DFT results

NiCa6Sb2(10-10) surface [P-62m, #189], 14.2 Å thick film | GGA-PBEsol | work function Φ: 2.8 eV
CrAuTe2(11-20) surface [R-3m, #166], 3.9 Å thick film | PBEsol+SOC | work function Φ: 5.1 eV
BaScSn [P4/nmm], (100) surface, 12.4 Å film | EV93 | work function Φ: 2.7 eV
Al3CuY2(010) surface [Cm, #8], 11.1 Å thick film | GGA-PBEsol | work function Φ: 3.9 eV
Mo4ReS8Se2 [Cm], sheet, 1 layer | r2SCAN+D3(BJ) | work function Φ: 4.1 eV
Zn4YCa(100) surface [Immm, #71], 8.8 Å thick film | LDA | work function Φ: 3.8 eV
Al5IrFe4, film with its surfaces parallel to the (110) planes, ~8 Å thick, outermost Al replaced by Zn | HSE12 (remark: doubtful) | work function Φ: 4.5 eV
CoMn2(001) surface [I4_1/amd, #141], 5.2 Å thick film | r²SCAN (remark: not the ground state; doubtful) | work function Φ: 3.7 eV
SnPd4Sc2Mg(11-20) surface [R-3m, #166], 6.8 Å thick film | HISS | work function Φ: 4.1 eV
HfMgAs2(11-20) surface [R-3m, #166], 9.5 Å thick film | MS1 | work function Φ: 4.4 eV
GaSb [I-4m2], (100) surface, 10.9 Å film | GGA-PBEsol | work function Φ: 4.4 eV [experiment: GaSb (F-43m): work function = 4 eV (single crystal, (100) face, p-type)]
AuCoO2 [R-3m], (11-20) surface, 7.2 Å film | r²SCAN | work function Φ: 4.9 eV
Mo8WNb2(001) surface [C2/m, #12], 13.6 Å thick film | rev-vdW-DF2 | work function Φ: 3.4 eV
Nb2Se3 [P3m1, #156], 2D sheet, 1 layer thick | rVV10 (remark: doubtful) | work function Φ: 5.2 eV
SnWNbS6, Se on the S site (next to 2 Nb and 1 W) in a sheet, 1/30 substitution | r2SCAN+SOC | work function Φ: 5.9 eV
AlZn(100) surface [P4/nmm, #129], 4.2 Å thick film | r²SCAN | work function Φ: 4.2 eV
CoIrGe2(110) surface [P4/mmm, #123], 8.2 Å thick film | LDA | work function Φ: 4.9 eV
GaLa4Sb(100) surface [C2/c, #15], 4.1 Å thick film | HISS | work function Φ: 2.8 eV
ordered SnS0.2Se0.8(100) surface [C2/m, #12], 18.1 Å thick film | MS2 (remark: doubtful: the cells may differ in a second way, such as a distortion that only some of them made, so their differences needn't come from the stated change) | work function Φ: 4.4 eV
ordered Zr0.5Ti0.5Pd(110) surface [P4/mmm, #123], 10.8 Å thick film | r²SCAN | work function Φ: 3.8 eV
ZnPt2SrGe, film with its surfaces parallel to the (100) planes, ~9 Å thick, indexed on the ordered crystal's axes, outermost Pt replaced by Pd | r²SCAN | work function Φ: 3.7 eV
CrTi5N6(010) surface [C2/m, #12], 4.4 Å thick film | r²SCAN (remark: not the ground state; doubtful) | work function Φ: 3.5 eV
GaAu2La2(100) surface [P4/mbm, #127], 7.9 Å thick film | r²SCAN | work function Φ: 3.1 eV
CoFe3Mn(110) surface [Imm2, #44], 4.0 Å thick film | mBEEF (remark: doubtful) | work function Φ: 4.8 eV